Formula	Space group	Theory	Formation energy [eV atom⁻¹]
PdNiCa$_2$O$_6$	R3, no. 146	RPA@r2SCAN	-1.64